| Formula | System | Method | Remark | Result |
|---|---|---|---|---|
| clean TiN(100) | reaction [C2H6N]* + Ru(EtCp)(NC4H4) → EtCp* + [C2H6N]Ru(NC4H4) (Ru(EtCp)(NC4H4) = (ethylcyclopentadienyl)(pyrrolyl)ruthenium) at a full inhibitor layer of bis(dimethylamino)dimethylsilane (bound by SiMe2(NMe2)2 → SiC4H12N* + C2H6N*; 1.1 per nm²), 1.78 nm² cell | rev-vdW-DF2//r²SCAN+rVV10 | not checked against measurements; from a constrained structure, not a true saddle; its electronic state is in doubt | activation energy Ea referenced to the adsorbed state 3.89 eV |
| amorphous SiO₂ film surface with an areal OH density of 4.1/nm² | reaction [C8H18O3P]* + Ru(tmm)(CO)3 → [C8H18O3P]Ru(tmm)(CO)2* + CO (Ru(tmm)(CO)3 = tricarbonyl(trimethylenemethane)ruthenium) at a full inhibitor layer of octylphosphonic acid (bound by OctPO3H2 + OH* → PC8H18O3* + H2O; 4.1 per nm²), 1.45 nm² cell, gas at 10 Pa | transition-state theory on r²SCAN+rVV10 | not checked against measurements; from a constrained structure, not a true saddle; one patch of a glass that a learned potential made; the final products' energy is unknown; the slab has a lower form; with estimated vibrations | log10 of the net rate per site in s⁻¹ at 150 °C, ignoring competing reactions -47.7; log10 of the net rate per site in s⁻¹ at 250 °C, ignoring competing reactions -38.9; log10 of the net rate per site in s⁻¹ at 350 °C, ignoring competing reactions -32.9 |
| hydrogen-terminated silicon (110) surface with one H atom on each topmost Si | reaction Si-H* + MoOCl4 → Si-MoOCl3* + HCl, 1.25 nm² cell | optB88-vdW//r²SCAN+rVV10 | not checked against measurements | adsorbed-product state energy with respect to the isolated reactants 0.34 eV; ΔEr for non-interacting reactants going to non-interacting products 0.61 eV; ΔE_rxn (separated reactants → separated products, surface annealed) 0.35 eV; desorption energy of the gaseous by-product 0.27 eV |
| amorphous HfO₂ film surface with an areal OH density of 6.7/nm² | reaction Hf(NMe2)4 → HfC8H24N4(H)* (in which the surface's O-H bond parts, with what it took from the surface in brackets; Hf(NMe2)4 = tetrakis(dimethylamido)hafnium) at a full inhibitor layer of dichlorodimethylsilane (bound by SiMe2Cl2 + H* → SiC2H6Cl* + HCl; 3.3 per nm²), 1.19 nm² cell, gas at 10 Pa | transition-state theory on rev-vdW-DF2//r²SCAN+rVV10 | not checked against measurements; one patch of a glass that a learned potential made; the product can fall back, so it assumes a further step that takes 1 s; with estimated vibrations | log10 of the net rate per site in s⁻¹ at 150 °C, ignoring competing reactions -19.9; log10 of the net rate per site in s⁻¹ at 250 °C, ignoring competing reactions -20.1; log10 of the net rate per site in s⁻¹ at 350 °C, ignoring competing reactions -20.2 |
| bare tungsten(110) | reaction [C6H5N]H* + HfCl4 → [C6H5N]HfCl3* + HCl at a full inhibitor layer of aniline (bound by aniline → C6H6N* + ½ H2; 2.7 per nm²), less one molecule per cell,, 1.48 nm² cell, gas at 10 Pa | transition-state theory on r²SCAN+rVV10 | not checked against measurements; from a constrained structure, not a true saddle; with estimated vibrations | log10 of the net rate per site in s⁻¹ at 150 °C, ignoring competing reactions -3.0; log10 of the net rate per site in s⁻¹ at 250 °C, ignoring competing reactions 0.6; log10 of the net rate per site in s⁻¹ at 350 °C, ignoring competing reactions 2.9 |
| hexagonal La₂O₃(0001) surface with a hydroxyl density of 10.0 OH/nm² | reaction Ru(tmm)(CO)3 → Ru(tmm)(CO)2* + CO (Ru(tmm)(CO)3 = tricarbonyl(trimethylenemethane)ruthenium) at a full inhibitor layer of butanethiol (bound by BuSH + OH* → C4H9S* + H2O; 5.8 per nm²), 1.20 nm² cell, gas at 10 Pa | transition-state theory on r²SCAN+rVV10 | not checked against measurements; from a constrained structure, not a true saddle; the slab has a lower form; the surface has many forms, and lower ones may exist; with estimated vibrations | log10 A (s⁻¹), reaction from the adsorbed state, 250 °C 12.3; common logarithm of the forward reaction rate coefficient (per second, from the adsorbed state) at 250 °C -65.4 |
| bare ruthenium(0001) | reaction C6H9* + H2 → BuCCH + H* at a full inhibitor layer of 1-hexyne (bound by BuCCH → C6H9* + ½ H2; 6.3 per nm²), 1.57 nm² cell | optB88-vdW//r²SCAN+rVV10 | r2SCAN+rVV10 missed its lab check on layers' densities and losses; a higher saddle may lie on the way; a lower path may exist | activation energy Ea referenced to the adsorbed state 1.41 eV; transition-state level, with the zero of energy at the separated reactants 1.34 eV |
| Co native oxide surface model: wurtzite CoO(0001), 5.7 OH/nm², all bridging | reaction O-H* + Ru(tmm)(CO)3 → O-Ru(CO)3(tmm·H)* (Ru(tmm)(CO)3 = tricarbonyl(trimethylenemethane)ruthenium) at a full inhibitor layer of ethanol (bound by EtOH + OH* → C2H5O* + H2O; 5.7 per nm²), less one molecule per cell,, 1.40 nm² cell | HSE06-D3(BJ)//r²SCAN+rVV10 | not checked against measurements; a product has no bond to the surface, and might desorb; a surface atom is drawn up, over an unknown barrier; other bonds change too | adsorbed-product state energy with respect to the isolated reactants 1.14 eV |
| Si₀.₅Ge₀.₅(100)-(2×1):H (1 H per dimer atom) | reaction Si-H* + MoOCl4 → Si-Cl* + MoHOCl3, 1.22 nm² cell, gas at 10 Pa | transition-state theory on rev-vdW-DF2//r²SCAN+rVV10 | this method missed its lab check on sticking probabilities; a higher saddle may lie on the way; a lower path may exist; an electron probably moves on adsorption; one random arrangement of the alloy | log10 of the net rate per site in s⁻¹ at 150 °C, ignoring competing reactions -1.7; log10 of the net rate per site in s⁻¹ at 250 °C, ignoring competing reactions -1.6; log10 of the net rate per site in s⁻¹ at 350 °C, ignoring competing reactions -1.4; log10 of the net rate per site in s⁻¹ at 450 °C, ignoring competing reactions -1.3 |
| bare TiSi₂(001) in the C54 phase | reaction C4H10O3P* + H2O → BuPO3H2 + OH* at a full inhibitor layer of butylphosphonic acid (bound by BuPO3H2 → PC4H10O3* + H*; 3.8 per nm²), 1.57 nm² cell | RPBE//r²SCAN+rVV10 | r2SCAN+rVV10 missed its lab check on layers' densities and losses; the slab has a lower form | adsorbed-product state energy with respect to the isolated reactants 0.74 eV; ΔEr for non-interacting reactants going to non-interacting products 0.97 eV; desorption energy of the gaseous by-product 0.23 eV |
| bare iridium(111) | reaction HfCp(NMe2)3 → C11H22HfN3* + H* (by C-H scission; HfCp(NMe2)3 = (cyclopentadienyl)tris(dimethylamido)hafnium), 1.02 nm² cell, gas at 10 Pa | transition-state theory on r²SCAN+rVV10 | this method missed its lab check on sticking probabilities; crowded by its periodic images | common logarithm of the rate coefficient for the reverse process (per second) at 250 °C 5.3; log10 of the fraction of impinging molecules that react at 250 °C 0.0 |
| GaN(0001) with 75% of the surface Ga atoms bearing OH and 25% bearing H₂O | reaction Mo(CO)6 → Mo(CO)5* + CO, 1.05 nm² cell, gas at 10 Pa | transition-state theory on HSE06-D3(BJ)//r²SCAN+rVV10 | not checked against measurements; the polar slab has an unscreened field; the slab has a lower form | Ea for desorption of the gaseous product (Arrhenius, 250 °C) 0.11 eV; log10 of the desorption rate constant of the gaseous product in s⁻¹ at 250 °C 12.7 |
| amorphous Si₂N₂O (1.7 NH₂/nm², 3.4 OH/nm², 3.4 NH/nm²) | reaction N-H* + Ru(PhEt)(Et-chd) → N-Ru(PhEt)(Et-chd·H)* (Ru(PhEt)(Et-chd) = (1-ethyl-1,4-cyclohexadiene)(ethylbenzene)ruthenium), 1.18 nm² cell | optB88-vdW//r²SCAN+rVV10 | not checked against measurements; its edge-sharing tetrahedra may be unusually reactive; one patch of a glass that a learned potential made; the slab has a lower form | adsorbed-product state energy with respect to the isolated reactants 0.04 eV |
| bare Cu(111) | reaction [C2H3O2]* + HfI4 → I* + [C2H3O2]HfI3* at a full inhibitor layer of acetic acid (bound by AcOH → C2H3O2* + ½ H2; 6.7 per nm²), less one molecule per cell,, 1.48 nm² cell, gas at 10 Pa | transition-state theory on r²SCAN+rVV10 | not checked against measurements; from a constrained structure, not a true saddle; the top may be a constrained point on the way into the layer; with estimated vibrations | log10 of the net rate per site in s⁻¹ at 150 °C, ignoring competing reactions 0.1; log10 of the net rate per site in s⁻¹ at 250 °C, ignoring competing reactions -0.1; log10 of the net rate per site in s⁻¹ at 350 °C, ignoring competing reactions -0.3 |
| unpassivated (010)-oriented NiSi (Pnma axes, with b the smallest lattice constant) | bis(ethylcyclopentadienyl)ruthenium adsorbed on a full inhibitor layer of butanethiol (bound by BuSH → C4H9S* + H*; 4.4 per nm²), 1.13 nm² cell, gas at 10 Pa | transition-state theory on optB88-vdW//r²SCAN+rVV10 | not checked against measurements; the slab has a lower form; with estimated vibrations | log10(equilibrium coverage) of the molecularly adsorbed species at 250 °C, as a fraction of sites and with reactions neglected -5.0 |
| amorphous WO3 with 4.1 OH per nm² (a model of tungsten's native oxide) | reaction O-H* + Hf(NMe2)4 → O-Hf(NMe2)3* + HNMe2 (Hf(NMe2)4 = tetrakis(dimethylamido)hafnium) at a full inhibitor layer of butylphosphonic acid (bound by BuPO3H2 + OH* → PC4H10O3* + H2O; 1.4 per nm²), 1.46 nm² cell | rev-vdW-DF2//r²SCAN+rVV10 | not checked against measurements; may be too low, as electrons probably enter the slab's coarsely sampled conduction band; one patch of a glass that a learned potential made | adsorbed-product state energy with respect to the isolated reactants -1.97 eV; ΔEr for non-interacting reactants going to non-interacting products -1.48 eV |
| bare cobalt(0001) | reaction RuCp2 → Ru(C5H5)* + C5H5* (RuCp2 = bis(cyclopentadienyl)ruthenium), 0.84 nm² cell | rev-vdW-DF2//r²SCAN+rVV10 | r2SCAN+rVV10 missed its lab check on barriers; a higher saddle may lie on the way; crowded by its periodic images; the adsorbed molecule has a nearly broken bond | activation energy Ea referenced to the adsorbed state 0.79 eV |
| bare NiAl(110) | MoCl5 adsorbed on a full inhibitor layer of butanethiol (bound by BuSH → C4H9S* + ½ H2; 6.5 per nm²), less one molecule per cell,, 0.92 nm² cell, gas at 10 Pa | transition-state theory on optB88-vdW//r²SCAN+rVV10 | not checked against measurements; each molecule is taken to wait as the bound ion; the adsorbed precursor is ionized, so this holds only at about one per cell; the reference layer relaxed to a lower form; with estimated vibrations | log10(equilibrium coverage) of the molecularly adsorbed species at 400 °C, as a fraction of sites and with reactions neglected -1.8 |
| amorphous TiO2 with 4.1 OH per nm², carrying the product of O-H* + Mo(cht)(CO)3 → O-Mo(CO)3(cht·H)* | H2 adsorbed, 1.46 nm² cell, gas at 10 Pa | transition-state theory on r²SCAN+rVV10 | not checked against measurements; one patch of a glass that a learned potential made | log10(equilibrium coverage) of the molecularly adsorbed species at 250 °C, as a fraction of sites and with reactions neglected -8.6 |
| β-Si3N4(0001) with 6.0 OH and 6.0 NH per nm², carrying the product of O-H* + Mo(PhEt)2 → O-Mo(PhEt)(PhEt·H)* | reaction Mo(PhEt)(PhEt·H)* + H2 → Mo(PhEt·H)(H2)* + PhEt (with the co-reactant's H-H bond parted), 1.50 nm² cell, gas at 10 Pa | transition-state theory on rev-vdW-DF2//r²SCAN+rVV10 | not checked against measurements; a lower path may exist; from a constrained structure, not a true saddle; the adsorbed product is no minimum; the products lie above the transition state; the reference surface relaxed to a lower form; the slab has a lower form; the surface rearranged as it relaxed; with estimated vibrations | log10 of the net rate per site in s⁻¹ at 150 °C, ignoring competing reactions -10.6; log10 of the net rate per site in s⁻¹ at 250 °C, ignoring competing reactions -8.0; log10 of the net rate per site in s⁻¹ at 350 °C, ignoring competing reactions -6.3; log10 of the net rate per site in s⁻¹ at 450 °C, ignoring competing reactions -5.0 |
| clean CoSi₂(111) whose top three atomic planes are Si, Co and Si, in that order | reaction MoCl5 → MoCl4* + Cl* at a full inhibitor layer of butanethiol (bound by BuSH → C4H9S* + H*; 3.6 per nm²), 1.10 nm² cell, gas at 10 Pa | transition-state theory on optB88-vdW//r²SCAN+rVV10 | not checked against measurements; a product has no bond to the surface, and might desorb; each molecule is taken to wait as the bound ion; from a constrained structure, not a true saddle; the adsorbed precursor is ionized, so this holds only at about one per cell; the product can fall back, so it assumes a further step that takes 1 s; with estimated vibrations | log10 of the net rate per site in s⁻¹ at 250 °C, ignoring competing reactions -3.1; log10 of the net rate per site in s⁻¹ at 400 °C, ignoring competing reactions -3.1; log10 of the net rate per site in s⁻¹ at 550 °C, ignoring competing reactions -4.9 |
| amorphous Al₂O₃ film surface with an areal OH density of 7.2/nm² | reaction acetone → acetone* (bound by its C and its O, with one of the surface's OH pulled off it and onto the C in the product's settled form), 1.11 nm² cell, gas at 10 Pa | transition-state theory on optB88-vdW//r²SCAN+rVV10 | r2SCAN+rVV10 missed its lab check on sticking probabilities; a lower path may exist; includes a surface proton's move; one patch of a glass that a learned potential made; the product can fall back, so it assumes a further step that takes 1 s; the slab has a lower form | log10 of the net rate per site in s⁻¹ at 150 °C, ignoring competing reactions -7.8; log10 of the net rate per site in s⁻¹ at 250 °C, ignoring competing reactions -9.2; log10 of the net rate per site in s⁻¹ at 350 °C, ignoring competing reactions -10.2; log10 of the net rate per site in s⁻¹ at 450 °C, ignoring competing reactions -10.9 |
| bare molybdenum(110) | reaction Ru(acac)2(CO)2 → C12H13O6Ru* + H* (by C-H scission; Ru(acac)2(CO)2 = bis(acetylacetonato)dicarbonylruthenium), 1.54 nm² cell, gas at 10 Pa | transition-state theory on rev-vdW-DF2//r²SCAN+rVV10 | this method missed its lab check on sticking probabilities; a lower path may exist; the adsorbed molecule has a nearly broken bond; with estimated vibrations | log10 of the net rate per site in s⁻¹ at 150 °C, ignoring competing reactions 4.1; log10 of the net rate per site in s⁻¹ at 250 °C, ignoring competing reactions 4.1; log10 of the net rate per site in s⁻¹ at 350 °C, ignoring competing reactions 4.0; log10 of the net rate per site in s⁻¹ at 450 °C, ignoring competing reactions 4.0 |
| amorphous MoO3 with 4.1 OH per nm² (a model of molybdenum's native oxide) | reaction O-H* + Ru(EtCp)2 → O-Ru(EtCp)* + EtCpH (Ru(EtCp)2 = bis(ethylcyclopentadienyl)ruthenium) at a full inhibitor layer of ethanol (bound by EtOH + OH* → C2H5O* + H2O; 3.4 per nm²), less one molecule per cell,, 1.46 nm² cell | HSE06-D3(BJ)//r²SCAN+rVV10 | not checked against measurements; from a constrained structure, not a true saddle; one patch of a glass that a learned potential made; the adsorbed precursor is ionized, so this holds only at about one per cell | activation energy Ea referenced to the adsorbed state 2.14 eV |